compound & theory & remark & migration barrier of the Zr_Mo–V_Mo complex in the [1-10] direction [eV] & migration barrier of the Zr_Mo–V_Mo complex in the [11-1] direction [eV] \\
\hline
grain boundary diffusion of Zr in bcc Mo along the Σ3(112)[1-10] symmetric tilt boundary & DFT (r2SCAN) & this method missed its lab check & 1.75 & 1.82 \\